Simulation summary

Pd on Ta's site in amorphous Ru37Ta37N26, mean over sites / PBEsol on r2SCAN geometries (remark: not checked against measurements; a learned potential made the glass; some hops differ from the host atom's; only 1 site gave a value; sites were chosen for an easy hop of the host's atom) / binding energy to a neighboring Ta vacancy (positive = attractive) -0.43 eV / activation energy of the vacancy hop relative to that of Ta itself (difference in barriers minus vacancy binding) -0.18 eV
Pd at an Ta site in a-Ir$_{45}$Ta$_{55}$, mean over sites / r²SCAN (remark: not checked against measurements; a learned potential made the glass; only 1 site gave a value; sites were chosen for an easy hop of the host's atom) / binding energy to a neighboring Ta vacancy (positive = attractive) -0.38 eV / vacancy exchange barrier with a neighboring Ta vacancy 0.34 eV
Sb at an Ta site in a-Ir$_{45}$Ta$_{55}$, mean over sites / r²SCAN (remark: not checked against measurements; a learned potential made the glass; only 2 sites gave a value; sites were chosen for an easy hop of the host's atom) / binding energy to a neighboring Ta vacancy (positive = attractive) 0.44 eV / vacancy exchange barrier with a neighboring Ta vacancy 0.12 eV
Ge at an Ta site in a-Ta$_{40}$W$_{35}$Si$_{25}$, mean over sites / PBEsol on r2SCAN geometries (remark: not checked against measurements; a learned potential made the glass; only 1 site gave a value; sites were chosen for an easy hop of the host's atom) / binding energy to a neighboring Ta vacancy (positive = attractive) 0.29 eV / vacancy exchange barrier with a neighboring Ta vacancy 0.05 eV / activation energy of the vacancy hop relative to that of Ta itself (difference in barriers minus vacancy binding) -0.64 eV
V on Ta's site in amorphous Ta39Al14N47, mean over sites / r²SCAN (remark: not checked against measurements; a learned potential made the glass; sites were chosen for an easy hop of the host's atom) / binding energy to a neighboring Ta vacancy (positive = attractive) -0.34 eV / vacancy exchange barrier with a neighboring Ta vacancy 0.76 eV / activation energy of the vacancy hop relative to that of Ta itself (difference in barriers minus vacancy binding) -0.37 eV
Ge on Ta's site in amorphous Ta39Al14N47, mean over sites / r²SCAN (remark: not checked against measurements; a learned potential made the glass; sites were chosen for an easy hop of the host's atom) / binding energy to a neighboring Ta vacancy (positive = attractive) -0.61 eV / vacancy exchange barrier with a neighboring Ta vacancy 0.53 eV / activation energy of the vacancy hop relative to that of Ta itself (difference in barriers minus vacancy binding) -0.12 eV
Au at an Ta site in a-Ir$_{45}$Ta$_{55}$, mean over sites / PBEsol on r2SCAN geometries (remark: not checked against measurements; a learned potential made the glass; only 1 site gave a value; sites were chosen for an easy hop of the host's atom) / binding energy to a neighboring Ta vacancy (positive = attractive) -0.05 eV / vacancy exchange barrier with a neighboring Ta vacancy 0.07 eV
Si at an Ta site in a-Ir$_{45}$Ta$_{55}$, mean over sites / r²SCAN (remark: not checked against measurements; a learned potential made the glass; only 2 sites gave a value; sites were chosen for an easy hop of the host's atom) / binding energy to a neighboring Ta vacancy (positive = attractive) -0.71 eV / vacancy exchange barrier with a neighboring Ta vacancy 0.61 eV